Simulation summary

a mean-field microkinetic model on RPBE//rev-vdW-DF2 (worse than guessing on published processes) gives thermal ALD of TiN on N/Ti-terminated TiN(100) from TiCpCl3, then H2, then NH3 (doses: 10 Pa for 2 s then 100 Pa for 10 s then 100 Pa for 10 s, with 5 s purges) (remark: this model missed its lab check; the model lacks some of a nitride's states, so a lack of growth may be false; the model has no sink for the precursor's carbon, so any that stays limits growth; no growth of TiN; that may be false, as this functional puts deposition too far uphill) a net growth per cycle (GPC) of N at 400 °C of 0.00 atoms/nm² and a net growth per cycle (GPC) of Ti at 400 °C of 0.00 atoms/nm².
binary-encounter-Bethe (BEB) theory on G0W0 levels//ωB97X-D3(BJ) predicts that gaseous SeH(OiPr) (name: hydrido(isopropoxo)selenium) (remark: not checked against measurements) has an ionization rate constant K_iz for Maxwellian electrons at T_e = 2 eV of 4.3e-16 m³/s, an ionization rate constant K_iz for Maxwellian electrons at T_e = 3 eV of 3.3e-15 m³/s, an ionization rate constant K_iz for Maxwellian electrons at T_e = 5 eV of 2.1e-14 m³/s and an ionization rate constant K_iz for Maxwellian electrons at T_e = 10 eV of 1.1e-13 m³/s.
r²SCAN+rVV10 gives the reaction HfCl4 → HfCl3* + Cl* (dissociative adsorption) on non-crystalline HfO2 with an adsorbate-free surface (1.19 nm² cell) (remark: not checked against measurements; includes a rearrangement of the surface; one patch of a glass that a learned potential made) an adsorption energy prior to reaction (negative values indicate binding) of -3.46 eV.
rev-vdW-DF2 predicts that an ordered monolayer of the phosphonic acid C6H7O3P (R-PO(OH)2 → RPO3* + H2, R = phenyl) on bare (111)-oriented aluminum surface (3.63 molecules per nm², 1 per cell) (remark: not checked against measurements) has a surface work function prior to functionalisation of 4.25 eV.
r²SCAN predicts that V_Si close to the interface between nitrided SiO2 and the polar faces of 4H-SiC (1.3 Å into the 4H-SiC from interface 2, the C face, (000-1), of 4H-SiC against nitrided SiO2, at a site bonded to 2 C + 2 N) (remark: one site in one model; includes a wider rearrangement of the stack; the same calculation in HSE06 missed its lab check) has a position of the 0/-1 charge transition level relative to the valence-band maximum of 4H-SiC of 1.76 eV and a position of the -1/-2 charge transition level relative to the valence-band maximum of 4H-SiC of 2.59 eV.
rev-vdW-DF2 gives a 3-layer stack of WSi2N4 in AbBcBbA BaAcAaB AbBcBbA stacking (sites lettered from the bottom, anions in capitals) (remark: not checked against measurements; this method probably binds layers somewhat too strongly) a per-interface interlayer cohesive energy of 26.15 meV/Å^2.
PBEsol on HSE06 geometries predicts that Co on Zr's site in monoclinic ZrO2 [P21/c] (charge +1, spin 2, about C1 symmetry, nucleus: O with 1 Co at 2.08 Å and 3 Zr at 2.11 to 2.23 Å, 2.08 Å from the atom with the most spin) (remark: a lower, rearranged state exists; the ground state is unsure; another electronic state than HSE06's) has a ¹⁷O A_iso of -14.1 MHz, a ¹⁷O anisotropic HFCC A_aniso (A∥ = A_iso + 2A_aniso) of -4.35 MHz, a quadrupolar coupling constant χ of oxygen-17 of -2.26 MHz and an integrated spin magnetization in the atom's Voronoi volume of 0.123 electrons.
HISS predicts that Zn_Ga–V_As in GaAs (net spin 1 μB at charge -1 and 0 μB at charge -2) (remark: one charge is never the lowest (negative U); the carrier moves to other atoms on the way, and a lower barrier may exist; one vibration describes it poorly; such barriers missed their lab check, and real ones can be far lower) has a non-radiative hole-capture barrier by Marcus theory, starting from charge state -2 of 0.24 eV.